r2SCAN+rVV10 gives the reaction Sn-O + HBr → Sn-Br + H-O of one molecule with one Sn-O bond in a-SnO2 (product of attack on Sn with 5 O ligands, at one bond of length 1.93 Å selected for a low TS, leaving O attached to 2 Sn at 128° relative to the bond) (remark: a learned potential made the glass; the molecule falls apart with no barrier; the attacked bond doesn't fully break) a d(Sn–O) between the attacked and leaving atoms of 2.16 Å, a distance between the attacked Sn and the Br of the molecule of 2.43 Å, an internuclear distance r from the transferred H to the Br of the attacking molecule of 2.57 Å and a distance between the leaving-group oxygen and the transferring hydrogen of 0.98 Å.